Simulation summary

Within r2SCAN, orthorhombic LaWFe11 (space group Imm2, no. 44) is found to have a net magnetization of 2.0 Bohr magnetons per atom.

triclinic Ac6CrGe2S14 (space group P1, no. 1) was studied in r²SCAN+rVV10, where its modulus of the Cr atomic spin moment with SO coupling equals 3.43 Bohr magnetons.

Mg3Cu4Ga4 (space group Immm) was studied in r2SCAN, where its CIE 1976 lightness equals 88, its CIELAB a* equals 1, its yellowness (b*) equals 3 and its metric chroma C*ab equals 3.

Na3Tb2ScTe6 (space group C2/m) was studied in r²SCAN+rVV10 shifted to the HSE06 gap (remark: 4f levels left out), where its computed onset–gap separation (E_onset − E_gap) equals 0.74 eV, its lowest photon energy with direct absorption coefficient α_dir ≥ 10 μm⁻¹ equals 2.53 eV, its linear absorption coefficient (direct transitions, 589 nm) equals 0.00 per μm and its η_max of an ideal 0.5 μm thick solar cell (direct transitions only) equals 9.5 %.